Simulation summary

| Compound | Space group | System | Functional | Remark | Apparent carrier density from the size of the mean Hall coefficient at 295 K [×10²² cm⁻³] | Hall mobility at 295 K per nm of mean free path [cm²/(V s)] |
|---|---|---|---|---|---|---|
| LuNiP | P63/mmc | r2SCAN structure | r²SCAN + Boltzmann transport with a constant mean free path | this method missed its lab check | 4.75 | 0.805 |